Calculated properties

Compound  Space group  System  Functional  Remark  Result
La1 P12 Ru4  #204  (110) surface, top layer P, then 2 P  r2SCAN  -  work function φ 4.56 eV
alpha-aluminum(III) oxide  -  pair made of Ca substituting for Al and Ge substituting for Al  HSE06  some electrons of Ca_Al–Ge_Al(-3) may be the host's own  total magnetic moment in charge state -3 1 μ_B
rock-salt lithium fluoride  -  neutral vacancy on the F sublattice, net charge 0, unpaired electrons: 1  HSE06  not checked against measurements  formation energy with the chemical potential set to half the energy of a free F$_{2}$ molecule 7.25 eV
HfSiO4  -  Cl migration by the interstitial mechanism, zircon-type, charge -1  r2SCAN  In r2SCAN a form with the displaced host atom further from the guest, or the host further rearranged, lies up to 0.6 eV below the lowest compact form; this method missed its lab check  diffusion barrier along [0 0 1] 0.08 eV
NiPt3Se8  R-3m  -  HSE06  -  computed monolayer band gap 1.18 eV
stannic sulfide  #166  Ga substituting for Sn, Wyckoff 6c, x = 0, y = 0, z = 0.44  r2SCAN+rVV10 with HSE06 band edges  -  zero-phonon line energy E$_{ZPL}$ for capture of an electron by the defect with charge 0 1.57 eV; reorganisation energy λ for electron capture by a centre of charge 0 0.51 eV; mean phonon energy of the q → q − 1 electron-capture transition with q = 0 26 meV; Huang–Rhys factor (lower bound) for electron capture in the 0 charge state 19.4; classical barrier for electron capture by multiphonon emission at a center of charge 0 0.55 eV; emission peak energy for radiative electron capture in charge state 0 1.06 eV
alpha-zinc metaphosphate  -  vacancy on the O sublattice, Wyckoff position 8f (0.15, 0.49, 0.46), at the chemical potential limit most favorable to the defect  r2SCAN with HSE06 band edges  further charges may be stable  defect formation energy with E$_{F}$ halfway between the VBM and CBM 1.67 eV
zinc selenite  #61  (100) surface, top layer O, then Se  r2SCAN  -  filled surface-state position with respect to the VB maximum 0.13 eV; mean tensile surface stress (τ$_{11}$ + τ$_{22}$)/2 1.1 N/m
Ba2 Ca1 S4 Sn1  #10  (001) surface, top layer a half-occupied layer of BaSn, then S  r2SCAN+rVV10  -  mean tensile surface stress (τ$_{11}$ + τ$_{22}$)/2 0.2 N/m
Cd4 S3 Se1  #160  vacancy on the Se sublattice  HSE06  further charges may be stable  (0/2+) CTL above the VBM 0.91 eV; (0/2+) CTL below the CBM 0.80 eV
Mg2Ge3O8  C2/m  interstitial O, in the growth that favours it most  r2SCAN with HSE06 band edges  -  defect formation energy with E$_{F}$ halfway between the VBM and CBM 3.25 eV
C$_{12}$H$_{12}$CdN$_{12}$  #2  (001) surface, top layer N, then C (out of CH) and C and, on the other side, top layer H (out of CH), then N, C, H, C, NH, H, C, NH, C, H, H, C, NH, C, H, NH, C, H, C, N, N, CH and C  r2SCAN+rVV10  -  average surface energy 0.25 J m⁻²; filled surface-state position with respect to the VB maximum 0.32 eV; mean direction-averaged surface stress (tensile positive) 0.1 N/m